Simulation summary

* Al3As2Sb (P3m1), +2% biaxial strain in the (0001) plane: RS-DDH theoretical Eg (direct) 1.156 eV
* Ga2SiSe (I-42d): GAM (remark: doubtful: it includes the strain energy of another functional's geometry) heat of formation -0.19 eV per atom
* InNbZr2 (P4/mmm): WC (remark: doubtful: it includes the strain energy of another functional's geometry) heat of formation -0.19 eV per atom
* Mg3LiGe8 (R-3m): MACE-MPA-0 (machine-learned potential) heat of formation -0.09 eV per atom
* α-mercury(II) sulfide: LDA energy relative to zinc blende 9.72 meV per atom
* Ga4InP2As3 (R3m): GGA-PBEsol me* 0.04 m_e
* MnCoIrSn (Pmmm): r²SCAN (remark: doubtful: it relaxed to a cell whose proportions differ from the given one's by over 8%; without LO-TO splitting) ω_max(Γ) 245 1/cm
* Zn2STe (R3m): HSE06 volume 24.3 A^3/atom
* InNaH4 (Cmcm): optB88-vdW heat of formation 0.00 eV per atom
* Be2Cd6Se5Te3 (P3m1): GGA-PBEsol (remark: without LO-TO splitting) ω_max(Γ) 518 1/cm
* H2Sb2ZrO6 (P-3m1): r²SCAN directionally averaged hole effective mass (harmonic mean) 2.647 m_e
* Na5F4Br (I4/m): PET-MAD-S 1.6 (machine-learned potential) volume 15.3 A^3/atom
* Pt5Cr (P-62m): LDA (remark: not the ground state) net spin moment 0.37 μ_B/atom
* baria (P6_3/m): r²SCAN volume 31.9 A^3/atom
* BeZn5Te6 (P3m1): r²SCAN low-frequency dielectric constant 10.0
* Ca2CdZn3Se6 (P3m1): HISS theoretical Eg (direct) 2.547 eV